| Crystal | Symmetry | System | Theory | Remark | Result |
|---|---|---|---|---|---|
| Ca-substituted perovskite SrTiO3 (6 Ca on Sr sites per 8 formula units) | - | single stress-free SQS, space group P42mc, pseudocubic axes a ≤ b ≤ c, single-domain response at 0 K and constant strain | PBEsol | the same calculation in r2SCAN+rVV10 missed its lab check; the perovskite cell's tilts and polarity may come from its cation order; the cell is polar, so this may be a frozen ferroelectric's response; omits the quantum motion that keeps real SrTiO3 non-polar | average static permittivity ⟨εs⟩ 137; static dielectric constant ε0 in the a direction 184; static dielectric tensor component εbb 184; c-axis static κ 42.2 |
| reaction Al(N(CH3)2)2(Me-amd)* → Al(N(CH3)2)2* + Me-amd* on Al-terminated RuAl(100) | - | Me-amd: N,N'-dimethylacetamidinate | r2SCAN+rVV10//rev-vdW-DF2 | the same calculation in rev-vdW-DF2 missed its lab check; the saddle is mainly another motion than the bond's breaking | activation barrier relative to the adsorbed reactant 0.91 eV; ETS relative to the gas-phase reactant -2.11 eV |
| pristine NiSi(010) in the Pnma setting with b as the smallest lattice parameter | - | Cl atom (bonded to W) of intact adsorbed WOCl4, surface coverage 0.89 nm⁻² | r2SCAN ΔSCF on r2SCAN+rVV10 geometries | not checked against measurements; the thin slab distorts; the surface is metastable, as it has a lower form; at best metastable, as a reacted form is lower; a charge-transfer final state, so the main line may lie higher | BE(Cl 2p3/2) + Φ(adsorbate-free surface) − BE(Cl 2p3/2, Cl bonded to W in WOCl4 gas) -3.39 eV; Cl 2p3/2 BE shift due to final-state effects, referenced to Cl bound to W in WOCl4 vapor (WF of the adsorbate-free surface added to the BE) -2.02 eV |
| wurtzite GaN with Mg on 16.7% of the cation sites and Si on 16.7% of the cation sites | - | (0001) film at 0% biaxial strain, one quasi-random Ga32Mg8Si8N48 cell | PBEsol | not checked against measurements | static dielectric constant in the c-plane, strain-clamped 10.07; clamped static relative permittivity along the c axis 11.14 |
| Heusler ScCu2In | Fm-3m | r2SCAN structure | HSE06 + Boltzmann transport with a constant relaxation time | the same calculation in r2SCAN missed its lab check on Hall coefficients for a constant mean free path; the mean Hall coefficient's sign depends on the scattering that is assumed | normal Hall coefficient at 295 K (low field, negative for n-type conduction) -0.644 ×10⁻¹⁰ m³/C |
| zinc-blende InP | F-43m | Sn on P's site, charge -1, no free-carrier scattering, 1e20 defects/cm³ | HSE06 (partly with r2SCAN force constants) + T-matrix and Boltzmann transport | the same calculation in r2SCAN missed its lab check on dopants that give free carriers; the defect's scattering is probably a little low | mean defect scattering rate of 0.5 THz phonons 0.050 ns⁻¹; mean defect scattering rate of 1 THz phonons 1.6 ns⁻¹; mean defect scattering rate of 1.5 THz phonons 76 ns⁻¹; mean defect scattering rate of 2 THz phonons 73 ns⁻¹; mean defect scattering rate of 3 THz phonons 50 ns⁻¹ |
| fragmentation of gaseous Ru(C6H6) into Ru⁻ and C6H6 upon electron attachment | - | - | CCSD(T)//ωB97X-D3(BJ) | not checked against measurements; some of this molecule's thresholds have a large triples correction; an atom's spin-orbit lowering may be too small | thermochemical threshold at 0 K 1.02 eV |
| homogeneous gas reaction SnCl4 + SiH3 → SnCl3 + SiH3Cl (abstraction route) | - | - | CCSD(T)//ωB97X-D3(BJ) | the same calculation in ωB97M-V missed its lab check on activation energies; its basis overbinds saddles with such heavy atoms, so the barrier is probably too low | doublet TS enthalpy relative to isolated reactants (T = 298 K) 16.0 kJ mol⁻¹ |
| wurtzite GaN | P63mc | In on Ga's site next to a vacancy of N, net spin 0 μB at charge +1 and 1 μB at charge 0 | r²SCAN | one charge would lose its carrier to a band; such energies were too low in their lab check | vertical photoionization energy for electron emission from charge state 0 0.62 eV; vertical emission energy for radiative hole capture at charge state 0 1.75 eV |
| cubic ruthenium metal (Ru) | Fm-3m, #225 | Mn substituting for Ru at the (111) coherent twin boundary | r²SCAN | - | local magnetic moment on Mn in the site adjacent to the fault plane 3.18 μB; m_Mn away from the fault (bulk-like site) 3.30 μB |
| intermediate in the gas-phase ligand metathesis YCl3 + BH3 → YHCl2 + BH2Cl | - | singlet state, after bond formation but before bond cleavage | ωB97X-D3(BJ) | - | yttrium–chlorine distance for the bond that the reaction cleaves 2.58 Å; Y-Cl Mayer bond order (bond broken by the reaction) 0.57; boron–hydrogen distance for the bond that the reaction cleaves 1.23 Å; B-H Mayer bond order (bond broken by the reaction) 0.79; d(Y–H) for the bond formed by the reaction 2.32 Å; Mayer bond order (MBO) of the Y–H bond created during the reaction 0.18 |
| clean W(110) | - | reaction HfCp(NMe2)3 → C11H22HfN3* + H* (by C-H scission; HfCp(NMe2)3 = (cyclopentadienyl)tris(dimethylamido)hafnium) at a full inhibitor layer of ethanol (bound by EtOH → C2H5O* + ½ H2; 6.7 per nm²), 10 Pa gas pressure, 1.48 nm² cell | transition-state theory on optB88-vdW//r2SCAN+rVV10 | not checked against measurements; a product has no bond to the surface, and might desorb; an unconfirmed saddle; with estimated vibrations | log kb (base 10, backward reaction, s⁻¹) at 250 °C -0.5 |